Computed values

[HSE06 hybrid DFT] In₆N₂P₃As in #8, Si on the As site (SiAs), 1 out of 4: theoretical HOMO-LUMO energy gap ΔEHL = 0.078 eV, maximum local spin moment = 0.230 μB
[r²SCAN+D3(BJ)] Sb4Te3 in C2/m, Pb substituting for Sb (site 4 of 4), 1 in 24: theoretical HOMO-LUMO energy gap ΔEHL = 0.000 eV